Relaxed structures from a DFT study of S on P's site at the P core of the 30° Shockley partial in GaP (F-43m)

They can include metastable forms and reference structures, such as a clean host or a free molecule. Learned potentials proposed many of the starting structures, and made any amorphous part.

The defect in the dipole's cell (Ga288P287S, charge -1), relaxed in r2SCAN:
576
Lattice="20.6184 -18.908 0.9328 19.5518 18.908 -0.8187 0 0 15.4207" pbc="T T T"
P 12.018 9.044 -0.342
Ga 27.631 9.857 -0.275
P 16.531 5.891 -0.174
Ga 25.445 6.686 -0.195
P 18.743 9.034 -0.154
P 25.42 9.047 -0.199
Ga 14.261 9.823 -0.222
P 14.286 12.19 -0.195
P 21.072 2.745 -0.066
Ga 16.584 3.53 -0.111
Ga 23.288 3.535 -0.091
P 23.228 5.895 -0.143
Ga 18.762 6.673 -0.142
Ga 20.971 9.821 -0.148
P 20.979 12.182 -0.113
Ga 16.529 12.97 -0.122
Ga 23.202 12.977 -0.142
P 23.242 15.334 -0.068
Ga 14.523 0.38 0.035
Ga 21.18 0.386 0.044
P 16.591 15.331 -0.037
Ga 18.833 16.132 -0.009
P 12.323 -0.407 0.107
Ga 12.499 -2.739 0.24
Ga 25.827 -2.748 0.23
P 28.169 -6.675 0.39
Ga 10.295 -5.996 0.427
S 10.273 -3.611 0.409
P 30.425 -3.451 0.39
Ga 30.408 -5.839 0.482
P 8.065 -6.697 0.573
Ga 5.902 -2.748 0.705
Ga 32.693 -2.703 0.829
P 6.015 -0.394 0.87
Ga 3.838 0.401 0.912
P 39.625 -0.408 1.078
Ga 37.429 0.395 1.129
P 32.864 -0.356 1.233
P 4.074 2.762 1.163
Ga 6.352 3.513 1.243
P 6.394 5.887 1.332
Ga 33.164 3.603 1.443
P 33.202 5.953 1.477
Ga 8.646 6.651 1.5
P 10.974 2.685 1.641
P 30.952 2.888 1.609
Ga 28.76 6.739 1.609
P 28.742 9.088 1.631
Ga 10.895 9.856 1.56
Ga 13.194 3.517 1.737
P 13.16 5.885 1.661
P 26.561 5.908 1.724
Ga 15.396 6.673 1.739
P 15.387 9.038 1.719
Ga 24.301 9.818 1.74
P 9.089 -0.554 1.779
P 17.719 2.745 1.838
P 24.407 2.749 1.839
Ga 19.943 3.528 1.849
Ga 26.615 3.544 1.776
P 19.884 5.888 1.793
Ga 22.107 6.673 1.784
P 22.081 9.031 1.776
Ga 17.622 9.821 1.771
P 17.641 12.183 1.806
P 24.295 12.173 1.772
Ga 19.873 12.974 1.824
P 28.886 -0.392 1.882
Ga 24.535 0.389 1.936
P 19.927 15.334 1.907
Ga 22.159 16.14 1.887
P 15.616 -0.395 2.004
P 22.324 -0.404 1.97
Ga 11.169 0.341 2.04
Ga 17.835 0.389 1.975
P 18.009 -16.143 2.126
Ga 20.235 -15.347 2.097
P 20.233 -3.545 2.102
Ga 22.457 -2.761 2.107
Ga 15.75 -2.749 2.111
P 20.299 -12.985 2.169
Ga 15.866 -12.182 2.222
Ga 22.533 -12.201 2.183
P 15.871 -9.826 2.241
P 22.553 -9.837 2.206
Ga 18.092 -9.045 2.202
P 18.069 -6.686 2.182
P 24.781 -6.695 2.221
Ga 13.612 -5.906 2.245
Ga 20.293 -5.903 2.17
P 13.53 -3.549 2.193
P 26.973 -3.539 2.198
Ga 29.205 -2.711 2.24
Ga 30.937 0.629 2.242
Ga 24.791 -9.06 2.251
Ga 27.017 -5.901 2.29
P 29.282 -9.871 2.395
Ga 11.41 -9.044 2.351
P 11.391 -6.675 2.372
P 31.534 -6.669 2.445
Ga 6.955 -5.948 2.535
Ga 9.102 -2.706 2.479
P 6.955 -3.61 2.597
Ga 33.785 -5.912 2.655
P 33.837 -3.549 2.739
Ga 36.104 -2.779 2.832
Ga 7.248 0.364 2.822
P 2.759 -0.4 2.854
Ga 0.554 0.399 2.917
P 36.33 -0.419 3.037
Ga 34.14 0.361 3.131
P 7.483 2.715 3.19
P 34.248 2.752 3.327
Ga 32.094 6.734 3.416
Ga 9.763 3.44 3.486
Ga 29.885 3.7 3.547
P 9.774 5.835 3.467
P 29.857 6.025 3.538
P 12.016 9.041 3.515
Ga 12.01 6.659 3.562
Ga 14.257 9.826 3.634
Ga 27.631 9.835 3.583
P 14.35 2.738 3.702
P 27.727 2.76 3.696
Ga 16.582 3.527 3.748
P 16.528 5.888 3.682
P 23.229 5.891 3.709
Ga 18.759 6.671 3.714
Ga 25.446 6.684 3.658
P 18.741 9.032 3.701
P 25.416 9.041 3.657
Ga 20.969 9.819 3.708
P 14.28 12.195 3.662
P 20.979 12.181 3.743
Ga 16.523 12.972 3.737
Ga 23.203 12.973 3.719
Ga 27.801 0.375 3.825
P 21.074 2.743 3.784
Ga 23.288 3.531 3.761
P 16.579 15.333 3.827
P 23.242 15.334 3.797
Ga 18.82 16.133 3.848
P 18.993 -0.401 3.895
P 25.607 -0.406 3.901
Ga 14.477 0.385 3.93
Ga 21.202 0.386 3.883
P 21.338 -16.14 4.017
Ga 23.583 -15.35 4.027
P 16.886 -3.546 4.035
Ga 19.103 -2.758 4.013
P 12.252 -0.41 4.036
Ga 16.904 -15.351 4.069
P 16.964 -12.985 4.133
P 23.646 -12.986 4.112
Ga 19.188 -12.198 4.103
P 19.203 -9.835 4.126
Ga 21.432 -9.052 4.129
P 21.414 -6.691 4.106
Ga 16.951 -5.902 4.105
Ga 23.647 -5.912 4.133
P 23.589 -3.552 4.057
Ga 12.434 -2.754 4.138
Ga 25.818 -2.757 4.092
Ga 25.893 -12.211 4.178
P 12.54 -9.826 4.249
P 25.919 -9.84 4.193
Ga 14.758 -9.045 4.175
P 14.735 -6.691 4.159
P 28.172 -6.671 4.244
P 30.439 -3.447 4.24
Ga 28.163 -9.052 4.295
Ga 10.261 -5.91 4.324
Ga 30.413 -5.836 4.335
P 10.236 -3.544 4.345
P 8.062 -6.723 4.439
Ga 5.913 -2.78 4.576
Ga 32.728 -2.734 4.671
P 6.111 -0.418 4.739
Ga 31.003 0.626 4.722
Ga 3.9 0.399 4.791
P 39.587 -0.406 4.935
Ga 37.384 0.397 5.004
P 4.081 2.763 5.022
P 33.05 -0.412 5.076
Ga 6.344 3.535 5.097
P 6.392 5.901 5.186
Ga 33.184 3.61 5.272
P 33.208 5.958 5.322
P 30.986 2.873 5.425
Ga 8.645 6.658 5.356
Ga 10.894 9.859 5.415
P 10.938 2.666 5.509
P 13.149 5.871 5.519
Ga 28.754 6.737 5.492
P 28.743 9.079 5.498
Ga 13.186 3.498 5.597
Ga 26.606 3.544 5.612
P 19.887 5.889 5.646
P 26.555 5.906 5.579
Ga 15.39 6.664 5.594
Ga 22.11 6.671 5.637
P 15.382 9.03 5.572
P 22.079 9.029 5.631
Ga 17.619 9.815 5.625
Ga 24.299 9.811 5.597
P 24.29 12.165 5.634
P 29.061 -0.341 5.728
P 17.732 2.747 5.689
P 24.399 2.746 5.694
Ga 19.952 3.53 5.702
P 17.638 12.177 5.659
Ga 19.869 12.969 5.679
Ga 22.146 16.138 5.744
P 15.686 -0.406 5.822
P 22.303 -0.408 5.833
Ga 17.884 0.391 5.808
Ga 24.504 0.387 5.812
P 19.919 15.33 5.758
P 17.998 -16.141 5.984
Ga 20.228 -15.346 5.954
P 20.295 -12.983 6.025
Ga 22.529 -12.197 6.038
P 18.068 -6.686 6.035
Ga 20.291 -5.904 6.024
P 13.583 -3.571 6.029
P 20.228 -3.546 5.955
Ga 15.783 -2.762 5.963
Ga 22.452 -2.764 5.962
Ga 11.169 0.351 6.029
Ga 15.87 -12.18 6.072
P 15.871 -9.824 6.094
P 22.553 -9.833 6.061
Ga 24.792 -9.054 6.11
Ga 18.092 -9.044 6.056
P 24.787 -6.687 6.077
Ga 13.621 -5.925 6.094
Ga 27.025 -5.888 6.145
P 26.994 -3.52 6.051
Ga 29.232 -2.678 6.088
Ga 11.422 -9.086 6.191
P 11.417 -6.744 6.185
P 29.281 -9.867 6.25
P 31.53 -6.667 6.302
Ga 6.951 -5.965 6.391
Ga 9.158 -2.885 6.384
Ga 33.781 -5.91 6.519
P 6.949 -3.624 6.478
P 33.824 -3.545 6.616
Ga 36.086 -2.766 6.696
P 2.738 -0.4 6.686
Ga 0.544 0.403 6.746
Ga 7.068 0.394 6.756
P 36.258 -0.4 6.923
Ga 34.051 0.423 7.047
P 7.458 2.73 7.045
P 9.159 -0.602 7.087
P 34.231 2.79 7.192
P 9.766 5.84 7.324
Ga 32.094 6.712 7.272
Ga 9.758 3.451 7.36
Ga 29.891 3.59 7.383
P 29.874 5.947 7.385
Ga 12.008 6.66 7.419
P 12.015 9.041 7.369
Ga 27.623 9.833 7.438
P 27.707 2.772 7.543
P 16.535 5.895 7.536
Ga 25.441 6.674 7.515
P 25.413 9.031 7.513
Ga 14.258 9.821 7.489
P 14.283 12.188 7.515
Ga 27.875 0.419 7.62
P 14.376 2.739 7.552
P 21.075 2.743 7.641
Ga 16.599 3.537 7.598
Ga 23.289 3.531 7.618
P 23.225 5.889 7.566
Ga 18.765 6.675 7.568
P 18.741 9.034 7.557
Ga 20.968 9.818 7.563
P 20.97 12.177 7.6
Ga 16.525 12.969 7.588
Ga 23.192 12.966 7.576
P 25.662 -0.395 7.729
Ga 14.629 0.392 7.748
Ga 21.195 0.385 7.748
P 16.584 15.329 7.673
P 23.215 15.322 7.654
Ga 18.824 16.132 7.702
P 12.474 -0.446 7.83
P 18.989 -0.401 7.759
P 21.335 -16.138 7.87
Ga 16.901 -15.344 7.929
Ga 23.579 -15.347 7.886
P 16.9 -3.55 7.897
P 23.594 -3.545 7.91
Ga 19.111 -2.758 7.873
Ga 25.825 -2.749 7.939
P 16.96 -12.979 7.99
P 23.644 -12.984 7.966
Ga 19.185 -12.195 7.96
Ga 25.892 -12.216 8.041
P 19.202 -9.832 7.982
Ga 14.755 -9.056 8.032
Ga 21.431 -9.049 7.985
P 14.736 -6.701 8.016
P 21.416 -6.687 7.961
Ga 16.952 -5.907 7.963
Ga 23.648 -5.907 7.988
Ga 12.496 -2.81 7.97
P 12.539 -9.847 8.109
P 25.918 -9.843 8.052
P 28.168 -6.672 8.101
P 30.424 -3.449 8.1
Ga 28.161 -9.053 8.152
Ga 10.32 -6.062 8.15
Ga 30.408 -5.837 8.193
P 10.352 -3.751 8.162
P 8.072 -6.736 8.29
Ga 5.871 -2.779 8.43
Ga 32.693 -2.701 8.539
P 5.917 -0.413 8.615
Ga 3.763 0.415 8.667
P 39.606 -0.407 8.776
Ga 37.415 0.398 8.831
P 32.865 -0.354 8.941
P 4.06 2.768 8.885
Ga 6.341 3.517 8.975
P 6.389 5.888 9.05
Ga 33.163 3.604 9.155
P 33.2 5.954 9.191
Ga 8.642 6.654 9.219
P 10.99 2.688 9.343
P 30.95 2.888 9.321
Ga 28.758 6.726 9.321
P 28.747 9.07 9.341
Ga 10.893 9.856 9.271
P 9.222 -0.612 9.369
Ga 13.216 3.523 9.444
P 13.164 5.888 9.37
P 26.559 5.9 9.435
Ga 15.4 6.676 9.449
P 15.386 9.039 9.429
Ga 24.304 9.818 9.449
P 17.734 2.749 9.546
Ga 26.614 3.539 9.488
P 19.889 5.891 9.502
Ga 22.111 6.674 9.494
P 22.083 9.033 9.486
Ga 17.622 9.82 9.482
P 17.635 12.182 9.517
P 24.301 12.173 9.483
Ga 19.866 12.97 9.537
P 28.884 -0.391 9.593
Ga 24.534 0.387 9.648
P 24.405 2.746 9.55
Ga 19.953 3.533 9.557
P 19.912 15.33 9.62
Ga 22.138 16.135 9.607
P 15.699 -0.404 9.704
P 22.324 -0.404 9.684
Ga 11.323 0.359 9.696
Ga 17.892 0.393 9.681
P 18.003 -16.141 9.836
Ga 20.228 -15.344 9.809
P 20.234 -3.544 9.815
Ga 15.796 -2.761 9.822
Ga 22.458 -2.762 9.819
P 20.294 -12.981 9.879
Ga 15.864 -12.183 9.933
Ga 22.528 -12.198 9.895
P 22.55 -9.835 9.917
Ga 18.09 -9.045 9.913
P 18.069 -6.686 9.894
P 24.778 -6.693 9.934
Ga 20.293 -5.903 9.881
P 13.6 -3.577 9.897
P 26.971 -3.538 9.909
P 15.869 -9.827 9.954
Ga 24.789 -9.058 9.967
Ga 13.627 -5.932 9.953
Ga 27.015 -5.9 10.002
Ga 9.211 -2.9 10.032
Ga 29.203 -2.71 9.951
Ga 30.937 0.629 9.953
P 29.28 -9.869 10.106
Ga 11.431 -9.106 10.062
P 11.433 -6.772 10.069
P 31.532 -6.669 10.155
Ga 6.963 -5.944 10.232
P 6.983 -3.598 10.304
Ga 33.784 -5.912 10.365
P 33.835 -3.549 10.449
Ga 36.1 -2.778 10.543
Ga 7.222 0.335 10.487
P 2.677 -0.406 10.57
Ga 0.497 0.404 10.626
P 36.327 -0.418 10.746
Ga 34.137 0.362 10.842
P 7.514 2.683 10.888
P 34.244 2.753 11.04
Ga 32.096 6.727 11.141
Ga 9.793 3.433 11.21
P 9.778 5.829 11.172
P 12.016 9.043 11.224
Ga 29.885 3.698 11.26
P 29.858 6.023 11.252
Ga 12.013 6.661 11.273
Ga 14.258 9.827 11.345
Ga 27.632 9.834 11.285
P 14.37 2.744 11.408
P 27.726 2.759 11.409
P 16.536 5.895 11.391
P 23.23 5.892 11.421
Ga 18.766 6.676 11.423
Ga 25.446 6.683 11.368
P 18.744 9.036 11.411
P 25.418 9.039 11.365
Ga 20.972 9.822 11.418
P 14.278 12.195 11.373
Ga 16.521 12.971 11.448
Ga 23.203 12.976 11.424
Ga 27.8 0.374 11.538
P 21.075 2.745 11.497
Ga 16.596 3.535 11.454
Ga 23.288 3.532 11.473
P 20.98 12.182 11.452
P 16.573 15.332 11.539
P 23.252 15.333 11.501
P 19 -0.399 11.623
P 25.605 -0.405 11.615
Ga 14.551 0.39 11.595
Ga 21.207 0.387 11.603
Ga 18.813 16.132 11.563
P 21.325 -16.138 11.729
Ga 19.113 -2.756 11.734
P 12.365 -0.418 11.667
Ga 16.9 -15.349 11.781
Ga 23.572 -15.344 11.751
P 16.961 -12.983 11.846
P 23.641 -12.982 11.824
Ga 19.185 -12.196 11.816
P 19.2 -9.833 11.839
Ga 21.429 -9.051 11.841
P 21.412 -6.689 11.819
Ga 16.956 -5.903 11.823
Ga 23.645 -5.91 11.846
P 23.587 -3.551 11.771
P 16.899 -3.546 11.761
Ga 12.468 -2.772 11.797
Ga 25.817 -2.756 11.804
Ga 25.892 -12.219 11.902
P 25.919 -9.845 11.907
Ga 14.76 -9.049 11.894
P 14.741 -6.695 11.879
P 12.544 -9.836 11.984
Ga 28.161 -9.053 12.009
P 28.171 -6.672 11.955
Ga 10.297 -5.973 11.975
Ga 30.412 -5.836 12.046
P 10.3 -3.637 11.969
P 30.438 -3.447 11.951
P 8.075 -6.726 12.134
Ga 5.919 -2.751 12.271
Ga 32.728 -2.734 12.383
P 6.029 -0.397 12.413
Ga 31.005 0.625 12.435
Ga 3.845 0.395 12.474
P 39.568 -0.406 12.657
Ga 37.371 0.397 12.721
P 4.078 2.756 12.728
P 33.052 -0.413 12.789
Ga 6.365 3.483 12.816
P 6.399 5.867 12.895
Ga 33.184 3.609 12.99
P 33.208 5.958 13.046
P 30.986 2.872 13.138
Ga 8.647 6.646 13.067
Ga 10.893 9.856 13.126
P 9.082 -0.541 13.244
P 10.982 2.685 13.207
P 13.163 5.886 13.226
Ga 28.755 6.744 13.203
P 28.743 9.089 13.208
Ga 13.202 3.518 13.301
Ga 26.606 3.547 13.324
P 26.557 5.91 13.291
Ga 15.398 6.674 13.303
Ga 22.112 6.675 13.348
P 15.388 9.038 13.282
P 22.084 9.034 13.341
Ga 17.624 9.819 13.336
Ga 24.305 9.821 13.303
P 24.302 12.176 13.336
P 29.062 -0.342 13.439
P 17.728 2.749 13.403
P 24.399 2.749 13.407
Ga 19.95 3.531 13.414
P 19.889 5.891 13.358
P 17.642 12.18 13.369
Ga 19.872 12.972 13.388
Ga 22.154 16.139 13.447
P 15.662 -0.398 13.547
Ga 17.867 0.392 13.53
Ga 24.503 0.389 13.528
P 19.925 15.331 13.466
P 22.301 -0.405 13.554
Ga 11.172 0.334 13.564
P 17.993 -16.142 13.695
Ga 20.222 -15.345 13.667
P 20.293 -12.982 13.736
Ga 20.291 -5.903 13.74
P 13.566 -3.561 13.736
P 20.229 -3.545 13.676
Ga 15.777 -2.752 13.677
Ga 22.452 -2.762 13.679
Ga 15.87 -12.179 13.789
Ga 22.527 -12.196 13.752
P 15.871 -9.823 13.814
P 22.552 -9.832 13.772
Ga 24.792 -9.054 13.821
Ga 18.092 -9.043 13.772
P 18.068 -6.684 13.754
P 24.787 -6.687 13.788
Ga 13.625 -5.916 13.807
P 26.995 -3.521 13.762
Ga 9.14 -2.748 13.834
Ga 29.233 -2.679 13.799
Ga 11.418 -9.066 13.919
P 11.411 -6.709 13.905
Ga 27.026 -5.889 13.856
P 29.282 -9.875 13.959
P 31.53 -6.669 14.012
Ga 6.962 -5.939 14.075
Ga 33.78 -5.91 14.23
P 6.987 -3.6 14.173
P 33.824 -3.546 14.327
Ga 36.085 -2.767 14.41
P 2.73 -0.402 14.393
Ga 7.275 0.332 14.414
Ga 0.542 0.402 14.461
P 36.261 -0.403 14.644
Ga 34.053 0.42 14.763
P 7.502 2.696 14.763
P 34.234 2.786 14.905
P 9.777 5.835 15.03
Ga 32.09 6.728 14.991
Ga 9.777 3.44 15.061
Ga 29.892 3.595 15.094
P 29.873 5.955 15.097
Ga 12.012 6.663 15.127
Ga 27.877 0.421 15.33
P 14.358 2.737 15.265
P 27.708 2.775 15.253
P 25.665 -0.393 15.44
P 18.967 -0.398 15.482
P 21.338 -16.139 15.577
Ga 16.902 -15.346 15.643
Ga 23.585 -15.349 15.591
P 16.88 -3.541 15.617
P 23.597 -3.545 15.622
Ga 19.099 -2.755 15.589
P 16.963 -12.981 15.703
P 23.647 -12.986 15.674
Ga 19.187 -12.196 15.672
Ga 25.898 -12.224 15.743
P 19.205 -9.833 15.694
Ga 14.752 -9.046 15.748
Ga 21.434 -9.05 15.696
P 14.727 -6.687 15.736
P 21.418 -6.688 15.673
Ga 16.947 -5.899 15.678
Ga 23.65 -5.907 15.698
P 12.531 -9.822 15.835
P 25.921 -9.849 15.757
Ga 28.162 -9.057 15.86
